DFT results

According to r²SCAN+rVV10, a free-standing (110) slab of monoclinic (P21/c) HfO2 with 8 cation layers (with 3 × (O added as a peroxide) on each face per 38 Å² cell) (remark: the same calculation in HSE06 missed its lab check; the k-mesh can miss a band edge) has an ionization energy (IE) from the bulk VBM to the mean vacuum level of the two faces of 7.99 eV.